Calculated properties

Crystal  System  Method  Remark  Result
clean TiN(100)  tricarbonyl(trimethylenemethane)ruthenium adsorbed on a full inhibitor layer of acetone (bound by acetone → C3H5O* + ½ H2; 3.4 per nm²), less one molecule per cell,, 1.78 nm² cell, gas at 10 Pa  transition-state theory on optB88-vdW//r2SCAN+rVV10  not checked against measurements; with estimated vibrations  log10 θ_eq of the intact molecule at 250 °C, neglecting reactions -6.3
amorphous SiO2 with 4.1×10¹⁴ OH/cm²  Co(CO)3(NO) adsorbed, 1.45 nm² cell, gas at 10 Pa  transition-state theory on rev-vdW-DF2//r2SCAN+rVV10  not checked against measurements; one patch of a glass that a learned potential made; the slab has a lower form  log10 θ_eq of the intact molecule at 250 °C, neglecting reactions -8.8
bare W(110) slab  reaction [C7H17NO2Si]H* + Hf(NMe2)4 → [C7H17NO2Si]Hf(NMe2)3* + HNMe2 (Hf(NMe2)4 = tetrakis(dimethylamido)hafnium) at a full inhibitor layer of (3-aminopropyl)triethoxysilane (bound by APTES → SiC7H18NO2* + C2H5O*; 1.3 per nm²), 1.48 nm² cell, gas at 10 Pa  transition-state theory on r2SCAN+rVV10  not checked against measurements; the reference layer relaxed to a lower form; with estimated vibrations  base-10 logarithm of the product desorption rate constant in s⁻¹ at 250 °C 11.0; log10 of the reactive sticking coefficient at 250 °C -11.2
amorphous HfO2 with 6.7×10¹⁴ OH/cm²  reaction O-H* + HfCl4 → O-HfCl3* + HCl at a full inhibitor layer of 1,2,4-triazole (bound by triazole + OH* → C2H2N3* + H2O; 4.2 per nm²), 1.19 nm² cell, gas at 10 Pa  transition-state theory on HSE06-D3(BJ)//r2SCAN+rVV10  not checked against measurements; from a constrained structure, not a true saddle; one patch of a glass that a learned potential made; with estimated vibrations  decadic logarithm of the rate coefficient in s⁻¹ for reaction out of the adsorbed state at 250 °C -13.9
bare Ru(0001) slab  reaction C3H7O* + H2O → iPrOH + OH* at a full inhibitor layer of isopropanol (bound by iPrOH → C3H7O* + ½ H2; 3.8 per nm²), 1.57 nm² cell  optB88-vdW//r2SCAN+rVV10  r2SCAN+rVV10 missed its lab check on layers' densities and losses; a structure isn't fully relaxed  adsorbed-product state energy with respect to the isolated reactants -0.17 eV; E(separated products) − E(separated reactants) 0.62 eV; product desorption energy 0.79 eV
bare Cu(111) slab  reaction Co(CO)3(NO) → Co(CO)2(NO)* + CO* at a full inhibitor layer of aniline (bound by aniline → C6H6N* + ½ H2; 5.4 per nm²), 1.48 nm² cell  r2SCAN+rVV10  not checked against measurements; a surface atom is drawn up, over an unknown barrier; an unconfirmed saddle  transition-state energy referenced to the reactants at infinite separation 2.24 eV; activation energy from the adsorbed state 2.53 eV; transition-state energy difference between the inhibited and uninhibited surfaces (inhibited − uninhibited, each at its best site) 3.15 eV